Simulation summary

We ran r2SCANh on W3O8I2 (space group C2/c) and found that its ΔHf is -1.90 eV atom⁻¹. When Mg2(SO4)S (space group Imma) is calculated with r2SCAN+rVV10, the magnetization M is 0.00 μB per atom.